Computed values

At the DFT-r2SCAN level, carbon replacing oxygen (CO) in rutile stannic oxide (space group P4₂/mnm) (net spin moment: 1 μB for charge +3, 0 μB for charge +2) (remark: it has rearranged away from the named sites; the same atoms are lower as another defect; one vibration describes it poorly; from an extrapolated curve; such barriers missed their lab check, and real ones can be far lower) shows a classical activation energy for electron capture at charge +3, from the CC diagram of 0.50 eV, a Marcus electron-capture barrier, q = +3 of 0.19 eV and an activation barrier for capture of a hole at charge +2, Marcus model of 0.04 eV. According to transition-state theory on r²SCAN+rVV10, the reaction S-S + HCl → S-Cl + H-S of one molecule with one S-S bond in non-crystalline GeS₂ (d(S–S) = 2.06 Å for a single typical bond, attacked S: 1 S, 1 Ge, leaving S: 1 S, 1 Ge, 94° to the bond) (remark: not checked against measurements; a learned potential made the glass; no tunnelling or back reaction) has a log10 of the pre-exponential factor in s⁻¹ at 900 °C, including the zero-point contribution of 11.8. At the r²SCAN+rVV10 level, wurtzite ZnO with 25% Na and 25% B on the cation sublattice (stress-free, Zn₂₄Na₁₂B₁₂O₄₈ SQS supercell, one configuration, monodomain) (remark: not checked against measurements) shows a second-order elastic constant C11 of 129 GPa, a second-order elastic constant C12 of 78 GPa, a second-order elastic constant C13 of 66 GPa, a second-order elastic constant C33 of 106 GPa and a second-order elastic constant C44 of 26 GPa. At the harmonic transition-state theory on RPBE//rev-vdW-DF2 level, the reaction OH* → H* + O* on Si-terminated IrSi(011) (axes b < a < c) precovered with 15.3 Si per nm² (1.57 nm² cell) (remark: the barrier may be too high, as the path starts above the reactants' lowest state; the surface itself rearranges; the layer is metastable) shows a log10 of the forward rate coefficient in s⁻¹ at 200 °C of 1.0, a log10 of the forward rate coefficient in s⁻¹ at 300 °C of 2.9 and a log10 of the forward rate coefficient in s⁻¹ at 400 °C of 4.3. At the DFT-HSE06 level, iron replacing gallium (FeGa) in β-gallia (space group C2/m) (charge -1, spin 2, on the Ga site with 6 O at a mean 2.00 Å, about Cs symmetry, nucleus: O with 2 Ga at 1.80 to 1.89 Å and 1 Fe at 2.08 Å, 2.08 Å from the atom with the most spin, mean of 2 alike) shows a Fermi contact hyperfine coupling a_iso of ¹⁷O of -11.2 MHz, an anisotropic ¹⁷O hyperfine coupling constant b (A∥ = a + 2b) of -1.73 MHz, a quadrupolar coupling constant χ of oxygen-17 of -4.51 MHz, an EFG asymmetry parameter η of 0.74, an integrated spin magnetization in the atom's Voronoi volume of 0.046 electrons and a local s-channel spin population (PAW-sphere projection) of 0.005 electrons. According to PBE0-D3(BJ) on r²SCAN+rVV10 geometries, the reaction La-O + H2 → La-H + H-O of one molecule with one La-O bond in non-crystalline La₂Si₂O₇ (for one 2.43 Å La–O linkage taken as typical, its attacked La having 8 bonds to O and its outgoing O having 1 to Si and 2 to La, at 108° and 157° to the linkage) (remark: not checked against measurements; a learned potential made the glass; the search is unsure in glasses with a metal) has a relative energy ΔE of the reactant complex (free gas + empty glass = 0) of 0.16 eV. According to DD-PBE0 on HSE06 geometries, the beryllium-zinc pair (BeAl–ZnAl) in aluminium nitride (charge +1, spin 3/2, about Cs symmetry, nucleus: Zn with 4 N at 1.91 to 2.17 Å, part of the defect, 5.13 Å from the atom with the most spin) (remark: a lower, rearranged state exists; a state with opposed spins is lower; the ground state is unsure; the isotropic part lacks core polarization) has an isotropic hyperfine coupling constant of ⁶⁷Zn of -45.6 MHz and an axial hyperfine parameter b(⁶⁷Zn) (where A∥ = a + 2b) of -1.53 MHz. At the r²SCAN+rVV10 level, a single Ru adatom on hydroxylated monoclinic HfO2(-111), with 2.3 terminal OH and 2.3 bridging OH per nm² (adsorbed without reacting with the surface) (remark: this method missed its lab check; the intact adatom is only metastable) shows an adsorption energy relative to the isolated gas-phase atom (positive = exothermic) of 2.72 eV. At the binary-encounter-Bethe (BEB) theory on G0W0 levels//ωB97X-D3(BJ) level, gaseous SnCl2(NCMe) (name: (acetonitrile)dichlorotin) (remark: not checked against measurements) shows a total electron-impact ionization cross section at 10 eV of 0.0751 Å², a total electron-impact ionization cross section at 12 eV of 0.847 Å², a total electron-impact ionization cross section at 15 eV of 3.28 Å², a total electron-impact ionization cross section at 20 eV of 7.49 Å², a total electron-impact ionization cross section at 30 eV of 13.1 Å² and a total electron-impact ionization cross section at 50 eV of 17.2 Å². According to B2GP-PLYP-D3(BJ)//ωB97X-D3(BJ), the gas-phase ion-pair formation e⁻ + SiH2(NMe2)2 → SiH2(NMe2)⁻ + NMe2⁺ (rearranged) + e⁻ (remark: not checked against measurements) has a thermodynamic threshold energy at 0 K of 8.69 eV. According to DFT-HSE06, interstitial H in amorphous In-Si oxide (In:Si = 14:1) (mean over sites, Fermi level at the conduction band minimum, against ½H2) (remark: a learned potential made the glass; not checked against measurements; some of its traps are shallow in r2SCAN, and may ionise in a larger cell) has an energy required to form the defect in charge state -1 of 1.19 eV. At the harmonic transition-state theory on rev-vdW-DF2 level, the reaction CH3OH* → CH3O* + H* on Rh(211) precovered with 2.8 CH2CHCH2 per nm² (1.07 nm² cell) (remark: this method missed its lab check on clean surfaces' barriers) shows a log10 of the forward rate coefficient in s⁻¹ at 200 °C of 7.1, a log10 of the forward rate coefficient in s⁻¹ at 300 °C of 8.1, a log10 of the forward rate coefficient in s⁻¹ at 400 °C of 8.8 and a log10 of the site-normalized backward rate constant in s⁻¹ at unit coverages, 300 °C of 5.0. According to LAK on r²SCAN geometries, a Ga atom (bonded to 5 O; to 4 O without the defect; 2.41 Å from the defect) at interstitial H (charge +1; as a hydroxyl; nearest metals Ga at 2.4 Å, Zn at 2.6 Å, In at 2.7 Å, Ga at 3.2 Å and Zn at 3.3 Å) in InGaZnO₄ in a low-density amorphous state at 4.75 g/cm³ (remark: such values missed their lab check; a learned potential made the glass; includes a lasting rearrangement of the glass) has a quadrupole interaction constant C_Q of the ⁷¹Ga nucleus of -30.0 MHz. According to HSE06-D3(BJ)//r²SCAN+rVV10, the ligand transfer F* + WCl6 → Cl* + WFCl5, which hands Cl to a top Hf atom (originally bonded to 6 F) on HfF4(100) (1.52 nm² cell) (remark: not checked against measurements) has an E_ads of the reactant prior to reaction (more negative = stronger binding) of -0.93 eV, a reaction energy at infinite separation of both reactants and products of 0.02 eV, a final-state energy before desorption, relative to the separated reactants of -0.86 eV and an E_des of the gaseous product of 0.89 eV. At the rev-vdW-DF2 level, the elementary step Al(CH₃)₂Cl* → Al(CH₃)₂* + Cl* on Al₃Ta(110) (Al termination) with CH₃O pre-adsorbed at 8.6 per nm² (cell cross-section 1.4 nm^2) (remark: this method missed its lab check on clean surfaces' barriers; an adsorbed state may be short-lived; the layer has a lower arrangement that the search missed; the saddle has no imaginary mode on a rigid slab; the surface itself rearranges; the layer rearranges into a higher form than its reference, and a lower one may exist) shows an intrinsic activation energy of the surface step, from the adsorbed reactant of 2.04 eV. According to HSE06 ΔSCF on HSE06+D3(BJ) geometries, an O atom (bonded to 2 Hf at 1.92 to 1.96 Å with an angle of 137°; 4.7 Å from the defect's centre; 6.6 Å into the amorphous HfO2 from the other interface) at an O vacancy (charge 0; 5.2 Å into the amorphous HfO2 from the interface) in a stack of amorphous HfO₂/monolayer WS₂ stack (remark: atoms' shifts narrowly missed their lab check; one small model of the interface) has an O 1s core-electron binding energy shift (ΔCEBE), zeroed at the interior average of the amorphous HfO₂ film without the defect of -0.56 eV. According to r²SCAN ΔSCF, an Al atom (bonded to 4 O at 1.75 to 1.85 Å; 3.4 Å into the amorphous Al2O3 from the electrode's outer plane) in a stack of amorphous Al₂O₃ sandwiched between TaN(001) electrodes (remark: atoms' shifts narrowly missed their lab check; one small model of the interface; the stack has a lower, rebuilt form; the shift's zero is unsure by a few tenths of an eV; the frozen core made Al's shifts 12% off in test molecules) has an aluminum 2p binding energy minus its average over the amorphous Al₂O₃ region 3 to 5.5 Å away from the metal of 0.21 eV. According to DFT-r2SCAN, V_O with added H near the a-HfO₂/a-SiO₂ interface (distance from interface 1 into the amorphous SiO₂: 0.8 Å) (remark: one site in one model; the passivant doesn't stay bonded at the defect; the same calculation in HSE06 missed its lab check) has a +3/+1 trap level above the valence band edge of amorphous HfO₂ of 1.11 eV. According to PBEsol on HSE06 geometries, the scandium-nitrogen pair (Sc_Ga–Nᵢ) in gallium(III) nitride (charge +1, spin 1, about Cs symmetry, nucleus: Ga with 4 N at 1.90 to 1.93 Å, 1.93 Å from the atom with the most spin) (remark: the isotropic part lacks core polarization) has an A_iso(⁶⁹Ga) of 52.0 MHz and a dipolar hyperfine coupling T(⁶⁹Ga) (A∥ = A_iso + 2T) of 14.3 MHz. At the DFT-PBEsol level, Lu₇Pd₂Te₂ (space group Imm2) (r²SCAN meta-GGA geometry, axes labelled b, c, a from longest to shortest) shows a G/A (ballistic) across (001) of 0.135 ×10¹⁵ S/m², a G/A (ballistic) across (100) of 0.449 ×10¹⁵ S/m², a G/A (ballistic) across (010) of 0.122 ×10¹⁵ S/m², a G/A (ballistic) across (110) of 0.436 ×10¹⁵ S/m², a G/A (ballistic) across (101) of 0.417 ×10¹⁵ S/m² and a G/A (ballistic) across (011) of 0.134 ×10¹⁵ S/m². At the rev-vdW-DF2 level, the band of the antisymmetric C-H stretch of CH3 bonded to N (2 modes per cell) at the reacting site before the step SiMe3* → SiMe2* + Me* (earlier: SiMe3(NMe2) dissociates at its bond to NMe2) on pristine Ru(0001) (supercell cross-section 1.0 nm²) shows a mean internuclear distance r of the bonds taking part in the stretch of 1.109 Å. According to PBEsol on HSE06 geometries, the sodium-scandium pair (NaSr–ScTi) in tetragonal strontium titanium oxide (charge -1, spin 1/2, about C1 symmetry, nucleus: O with 2 Ti at 2.05 to 2.07 Å, 1 Na at 2.74 Å and 2 Sr at 2.74 to 2.81 Å, with the most spin) (remark: this charge is never the stable one; some of the distortion may be the host's own) has a Fermi contact hyperfine coupling a_iso of ¹⁷O of -17.9 MHz, an anisotropic ¹⁷O hyperfine coupling constant b (A∥ = a + 2b) of -66.9 MHz, a quadrupolar coupling constant χ of oxygen-17 of -6.61 MHz and an integrated spin magnetization in the atom's Voronoi volume of 0.453 electrons. According to PBEsol on r²SCAN+rVV10 geometries, a (111) superlattice of perovskite SrTiO3 and BaZrO3 (2 and 2 cation planes in turn, stress-free, space group P1, pseudocubic axes a ≤ b ≤ c) (remark: not checked against measurements) has an average oxygen Born charge along a of -3.10 e, a mean Born charge of oxygen in the b direction of -3.10 e and a mean Z*cc(O) of -3.10 e. According to optB88-vdW//rev-vdW-DF2, the reaction Mo(CH₂CHCHCH₂)₃* + O* → Mo(CH₂CHCHCH₂)₂* + CH₂CHCH(CH₂)O* on the Mo(110) surface (remark: this method puts whole depositions too far uphill) has a reaction energy for separately adsorbed reactants and products of 1.33 eV. According to DFT-r2SCAN, amorphous TeO₂ with one added Mo atom (q = +2, midgap Fermi level, mean over the most stable site in each supercell) (remark: not checked against measurements; a learned potential made the glass) has a solution energy relative to bulk Mo of -1.27 eV and a solution energy referenced to the isolated Mo atom of -6.88 eV. According to DFT-r2SCAN, interstitial Ta at the perfect screw dislocation in elemental silicon (space group Fd3̄m) (Burgers vector 1/2⟨110⟩, line along ⟨110⟩, core structure: glide set, reconstructed with a double period, one defect per 15.4 Å of line) (remark: this method missed its lab check) has a binding energy to the dislocation in charge state 0 (positive = attractive) of 1.25 eV, a binding energy to the dislocation in charge state +1 (positive = attractive) of 1.17 eV and a binding energy to the dislocation in charge state -1 (positive = attractive) of 1.45 eV. At the LAK on r²SCAN geometries level, an In atom (bonded to 6 O; to 5 O without the defect; 3.51 Å from the defect) at interstitial H (charge -1; as H on metal; nearest metals Zn at 1.7 Å, In at 1.9 Å, In at 2.7 Å, In at 3.1 Å and In at 3.2 Å) in amorphous indium-zinc oxide (2:1 In:Zn) (remark: such values missed their lab check, which had only other elements; a learned potential made the glass; usually not the lowest form at this charge) shows a ¹¹⁵In C_Q of -197 MHz. At the PBE0-D3(BJ)//ωB97X-D3(BJ) level, the gas-phase ion-pair formation e⁻ + SeMe(NHtBu) → SeMe⁻ + NHtBu⁺ (rearranged) + e⁻ (remark: not checked against measurements) shows a thermodynamic threshold energy at 0 K of 5.54 eV. At the TASK on r²SCAN geometries level, Ti-substituted 4H-SiC (P63mc, dopant concentration 7.6×10²⁰ cm⁻³, 1.56% of C positions) (dopants: neutral and periodic, site: quasi-cubic, neighbors: 4 Si, lattice: undoped r2SCAN, site symmetry: m, SOC: off) (remark: not checked against measurements) shows a calculated mean energy of the second-lowest Ti d level in the gap (above the valence band edge) of 1.93 eV, a calculated bottom of the second-lowest Ti d level in the gap (above the valence band edge) of 1.82 eV, a calculated top of the second-lowest Ti d level in the gap (above the valence band edge) of 2.01 eV, a filling of the second-lowest Ti d level in the gap of 100 % and a share on Ti of the second-lowest Ti d level in the gap of 49 %. At the rev-vdW-DF2 level, adsorbed SiH₂I₂ → adsorbed SiH₂I + adsorbed I on Co/Si-terminated CoSi(100) bearing 3.2 Me-amd ligands per nm² (1.56 nm² cell, Me-amd: N,N'-dimethylacetamidinate) (remark: this method missed its lab check on clean surfaces' barriers; the layer has a lower arrangement that the search missed; the saddle has no imaginary mode on a rigid slab; any barrier to entering the layer is left out; the saddle is mainly another motion than the bond's breaking) shows an apparent activation energy relative to the gas-phase reactant of -0.19 eV. At the DFT-r2SCAN level, Si_Ga at the perfect screw dislocation in gallium(III) arsenide (space group F4̄3m) (Burgers vector 1/2⟨110⟩, line along ⟨110⟩, core structure: glide set, reconstructed with a double period, one defect per 16.0 Å of line) shows a nearest-neighbour distance of Si in the bulk, charge state +1 of 2.40 Å and a Lowdin charge of Si, bulk defect in charge state +1 of 0.38 e. According to DFT (LDA), barium-doped Hf₀.₅Zr₀.₅O₂ in the polar Pca2_1 phase, Ba on 3.12% of cation sites with compensating V_O on 1.56% of O sites (uniform cation-plane-crossing switching path through Pbcm (oxygen crosses), (001) film, ε_biax = +2%, one quasirandom Zr₁₆Hf₁₅BaO₆₃ cell) (remark: the same calculation in r2SCAN+rVV10 missed its lab check; real films switch at far lower fields) has an intrinsic coercive field from the maximum slope of the switching path, forward of 15.7 MV/cm and an ideal coercive field from the steepest point of the switching energy profile, backward of 15.8 MV/cm.